compound & space group & theory & lowest optical phonon at the zone centre (negative if imaginary) [cm⁻¹] \\
\hline
ordered In0.75Al0.25N & Cm & PBEsol & 88.30 \\